First-principles data

| Crystal | Symmetry | System | Theory | E_vac − E_F [eV] |
|---|---|---|---|---|
| (100) NbGeSb surface | P4/nmm | 9.2 Å thin film | PW91 | 4.4 |